Simulation summary

| formula | space group | case | functional | vacuum work function [eV] |
|---|---|---|---|---|
| FeSi-type BeAu | - | (111) facet, outermost layer a half layer of Au, subsurface Be | r²SCAN | 4.7 |
| C15 Fe2Zr | Fd-3m, no. 227 | (111) facet, outermost layer a half layer of Zr, subsurface Fe | r²SCAN | 3.7 |